Calculated properties

CdZr3N (space group Pmmm) by DFT-PBEsol => energy of formation -0.89 eV per atom
TaLaSi (space group No. 129) by DFT-PBEsol => shear modulus (Hill average) 24.25 GPa, Young's modulus (Hill average) 66.03 GPa, elastic constant C11 124.0 GPa, elastic constant C12 111.4 GPa, elastic constant C13 42.83 GPa, elastic constant C33 102.5 GPa